rhombohedral LaZnAsTe (R3m) by DFT-HSE06 → theoretical least direct gap 1.21 eV
monoclinic AsOBr (P2₁/c) by DFT-HSE06 → theoretical least direct gap 2.88 eV
orthorhombic lithium indium diselenide (Pna2₁) by DFT-HSE06 → theoretical least direct gap 2.66 eV; vs measured: band gap = 2.86 eV
ZrSF2 (C2/m) by DFT-HSE06 → theoretical least direct gap 3.29 eV
trigonal Ge₂As₂Te₅ (P3̄m1) by DFT-HSE06 → theoretical least direct gap 0.60 eV, theoretical band gap with spin-orbit coupling 0.30 eV
orthorhombic PaO(IO₄) (P2₁2₁2₁) by DFT-HSE06 → theoretical least direct gap 4.27 eV, theoretical band gap with spin-orbit coupling 3.96 eV
CsLaSe2 (R-3m) by r²SCAN+rVV10 → theoretical least direct gap 2.74 eV
orthorhombic Rb₂NiP₂ (Cmcm) by DFT-HSE06 → theoretical least direct gap 1.99 eV
rhombohedral TlLuS₂ (R3̄m) by DFT-HSE06 → theoretical least direct gap 3.20 eV
monoclinic Rb₂ZrS₂F₂ (C2/m) by DFT-HSE06 → theoretical least direct gap 2.73 eV
tetragonal Rb₆CdBr₈F₃₂ (P422) by r²SCAN+rVV10 → theoretical least direct gap 3.41 eV
aragonite-type strontium carbonate by DFT-HSE06 → theoretical least direct gap 6.47 eV